DFT results

compound; case; functional; remark; result
α-cristobalite SiO₂(101) surface with 4.9 single silanol groups/nm²; "reaction O-Ta(NtBu)(NMe2)2* + NH3 → O-Ta(NtBu)(NH2)(NMe2)* + HNMe2 (co-reactant's ligand exchange; following O-H* + Ta(NtBu)(NMe2)3 → O-Ta(NtBu)(NMe2)2* + HNMe2; the grafted Ta is bonded to one O of the surface), in-plane supercell area of 1.63 nm²"; r2SCAN+rVV10; -; "E_HOMO (slab, vs. vacuum, after reaction, any gas product removed) -5.74 eV; position of the reacted slab's lowest empty electronic state relative to E_vac after release of any product gas -1.09 eV; shift in the cell's dipole toward the vacuum after the step and purge of any gaseous product, referenced to the pre-step surface 0.04 e Å"
bare α-Al2O3(1-102); etch step SF4(g) → F (on 1 Al) + SF3 (on 1 O) (SF4 breaking its S-F bond), 1.22 nm² cell; r2SCAN+rVV10; -; "E_HOMO (slab, before reaction, vs. vacuum) -6.57 eV; vacuum-referenced lowest unoccupied eigenvalue of the slab prior to the step -1.81 eV; μ_⊥(products adsorbed) − μ_⊥(initial surface) per cell, positive toward the vacuum -0.27 e Å"
Si0.5Ge0.5(100)-(2×1), with one F on each dimer atom; etch step F2(g) → F (on a further Ge) + F (on the site's neighbour Ge and a further Si), with the surface's Ge-Si parted (the first reaction of F2 near the Ge-Ge back bond of (*Ge)(*Si)(*SiF)GeF), near the site: one Ge that starts bonded to Si at 2.37, Ge at 2.43, Ge at 2.45 and Ge at 2.45 Å, 1.22 nm² cell; r2SCAN+rVV10; "its k-points omit Γ, so the gap may be too wide; one random arrangement of the alloy"; "E_HOMO (slab, before reaction, vs. vacuum) -7.05 eV; vacuum-referenced lowest unoccupied eigenvalue of the slab prior to the step -5.64 eV"
OH-functionalized Si(100)-(2×1) with one OH/H pair on each dimer, identically oriented throughout the row; "reaction O-H* + O-Ti(NMe2)3* → (O)2Ti(NMe2)2* + HNMe2 (later ligand exchange; following O-H* + Ti(NMe2)4 → O-Ti(NMe2)3* + HNMe2; the grafted Ti is bonded to one O of the surface), in-plane supercell area of 1.18 nm²"; r2SCAN+rVV10; "its k-points omit Γ, so the gap may be too wide; may be largely strain"; "E_HOMO (slab, vs. vacuum, after reaction, any gas product removed) -4.47 eV; position of the reacted slab's lowest empty electronic state relative to E_vac after release of any product gas -2.93 eV"